Calculations on tetragonal silver aluminum tin selenide (AgAlSnSe<sub>4</sub>) (I-4, tetragonal) with strained cells' levels (r²SCAN, without spin-orbit coupling) yield a hole deformation potential of 1.3 eV.